a-SiO₂ (4.1 OH/nm²), N atom (in C3H8HfN; bonded to 2 C and Hf) of the adsorbed product of the step O-H* + (O)2Hf(NEtMe)2* → (O)3Hf(NEtMe)* + HNEtMe (earlier: Hf(NEtMe)4 binds at O-H and loses NEtMe as HNEtMe, then the grafted group loses NEtMe as HNEtMe to another O-H), coverage 0.69 per nm²; HSE06 ΔSCF on r2SCAN+rVV10 geometries (remark: not checked against measurements; one small patch, and a learned potential made the glass; the surface is metastable, as it has a lower form; the product may have lower forms); N 1s BE shift with respect to N attached to 2 C and one Hf in gas-phase tetrakis(ethylmethylamino)hafnium 0.91 eV
a bilayer of H-MoSTe (S-Mo-Te from the bottom) on MoSe2 sliding from AbA BcB to AbA CaC stacking, sites lettered from the bottom, anions in capitals, strained to a common lattice; HSE06-D3(BJ) on r2SCAN+rVV10 geometries (remark: not checked against measurements); shift in the vacuum electrostatic potential step, Δ(V_above − V_below) 126.7 mV; switchable 2D sheet polarization (half the size of the change in dipole per area normal to the plane) 0.561 pC/m
amorphous-phase Ta₂O₅, one H2O molecule, at one cell's bottleneck, in a ring of 6 Ta and 6 O atoms, centred 2.34 Å from the nearest atom of the undisturbed glass, closest contact H to O 1.69 Å; transition-state theory on r2SCAN+rVV10 (remark: not checked against measurements; a learned potential made the glass; for the intact gas, which may also react with the glass; uncertain by an order of magnitude or more; a real film may be far more permeable); log₁₀ gas permeability in mol·m/(m²·s·Pa), that cell, dilute limit, 200 °C -15.3; log₁₀ gas permeability in mol·m/(m²·s·Pa), that cell, dilute limit, 400 °C -15.4
gadolinium-doped wurtzite GaN (33.3% of cation sites), (0001) film at +1% biaxial strain, one quasi-random Ga32Gd16N48 cell; HSE06 on r2SCAN+rVV10 geometries (remark: this method missed its lab check; 4f levels left out); computed bandgap (counting any defect levels) 2.84 eV
the product complex of the gas-phase silylation WBr5 + Si2H6 → W(SiH3)Br4 + SiH3Br, doublet; ωB97M-V//ωB97X-D3(BJ) (remark: not checked against measurements; strong spin-orbit coupling is left out); enthalpy relative to the separated reactants at 298 K -57.0 kJ mol⁻¹
(010) 180° domain wall in orthorhombic Pca21 ZrO₂, with the tetragonal pattern reversed and the polar layers in register, which is locally Pbca, strained across the polar axis by -1.5% along a and 0% along b; LDA on r2SCAN+rVV10 geometries (remark: not checked against measurements); domain wall energy per unit area -31.7 mJ/m²; rigid-wall hopping barrier for one step, O staying in its cation tetrahedron 374.0 mJ/m²
a C dangling bond (backed by three Si) with added H near the interface of SiO2 on 4H-SiC(11-20), 0.9 Å into the 4H-SiC from interface 2; HSE06 (remark: one site in one model); net spin magnetic moment in charge state 0 0.00 μB
P21/c monoclinic phase of ZrO₂ with Si dopants occupying 6.25% of cation sites, clamped to the polar phase's (001) plane at +1% biaxial strain, in its own lowest orientation, one quasi-random Zr30Si2O64 cell; PBEsol (remark: not checked against measurements); min(apc, bpc, cpc) 5.089 Å; intermediate edge length of the pseudocubic cell 5.184 Å; max(apc, bpc, cpc) 5.343 Å
amorphous Al2O3 with 7.2 OH per nm², inhibitor layer of 1,2,4-triazole (bound by triazole + OH* → C2H2N3* + H2O), 1.11 nm² cell; r2SCAN+rVV10 (remark: this method missed its lab check on layers' densities and losses; another form might fill its gaps; one patch of a glass that a learned potential made; sensitive to the site; some protons have moved; the slab has a lower form); coverage at saturation, defined by site exhaustion or by further molecules gaining over 0.6 eV less than the first 2.7 molecules per nm²
one Rh atom on a substrate-free 1T-PtS₂ single layer with an isolated S vacancy in the upper atomic plane of S; rev-vdW-DF2 on r2SCAN+rVV10 geometries (remark: the same calculation in r2SCAN+rVV10 missed its lab check); E_sheet + E_free atom − E_sheet+atom at the most stable site 4.77 eV; ETS − E_free atom for penetration through the sheet -2.40 eV; relative energy of the deepest site (zero: adatom on pristine sheet) -1.40 eV; energy of the penetration transition state referenced to the adatom on the pristine sheet 0.98 eV
(111)-oriented silicon in which every top surface atom carries one H atom, etch step (*Si)SiH2Cl + HF(g) + H2O(g) → *SiH + H2O(g) + SiH2ClF(g) (HF breaking the last Si-Si back bond, with H2O as the proton's relay), 1.15 nm² cell; RPBE//r2SCAN+rVV10 (remark: not checked against measurements); E_coads (both molecules before reaction, negative when bound) -0.32 eV; reaction energy ΔEr (free reactants → free products) -1.26 eV; reaction energy before product desorption (relative to isolated reactants) -1.08 eV; desorption energy E_des of both gas-phase products -0.19 eV
one excess Na atom in amorphous Si-rich silicon nitride (SiN) hydrogenated to 13 at.% H, mean over cells' lowest sites; PBEsol on r2SCAN geometries (remark: not checked against measurements; the glass is a bond-switching model; charge or spin leaves the guest in some cells); (0/+) thermodynamic transition level above the valence band edge 1.74 eV